Calculations on B on C's site near the interface of SiO2 on the polar faces of 4H-SiC (1.3 Å into the 4H-SiC from interface 1, the Si face, (0001), of 4H-SiC against SiO2, at a site bonded to 4 Si) with HSE06 (remark: one site in one model; this method missed its lab check) yield a (0/-1) charge transition level above the VBM of 4H-SiC of 0.67 eV, a 0/-1 charge-transition level with respect to the 4H-SiC CBM, positive below it of 2.47 eV, an ε(0/-1) − E$_{VBM}$, a-SiO$_2$ of 2.83 eV and a (0/-1) charge transition level below the CBM of amorphous SiO$_2$ of 4.64 eV.